three-coordinated Si dangling-bond site (all three neighbours O) near the interface of SiO2 on a Si(001) substrate, interface model 3, 3.6 Å into the amorphous SiO2 from interface 2, total charge +1, reaction: Si-H + H on an anion → bare Si + H2 / r2SCAN (remark: one path at one site in one model; the same calculation in HSE06 missed its lab check) / energy of the initial state relative to the neutral dangling bond alone, H2 in the gas and a hole at the valence edge of Si: -0.34 eV / energy of the transition state relative to the neutral dangling bond alone, H2 in the gas and a hole at the valence edge of Si: 0.30 eV / energy of the final state relative to the neutral dangling bond alone, H2 in the gas and a hole at the valence edge of Si: -0.01 eV